Crystal & Symmetry & Case & Method & Result \\
\hline
Zn3TaNb2F18 & Immm & - & PET-MAD-S 1.6 (machine-learned potential) & ΔE_f -2.95 eV/atom \\
Al3Ge2La & P6_3/mmc & neutral H interstitial defect, 48 atoms per supercell & PBEsol & DOS within ~0.4 eV of E_F 0.427 states/eV per atom \\
alpha-NbPd3 & - & Li substitutional on Pd (site 1 of 2), doped with 16.7% lithium & r²SCAN+SOC & DOS within ~0.4 eV of E_F 0.579 states/eV per atom \\
AgCo5Ti4 (1 1 0) & P4/mmm & film 6.3 angstroms in thickness & PBEsol & DOS within ~0.2 eV of E_F 0.790 states/eV per atom \\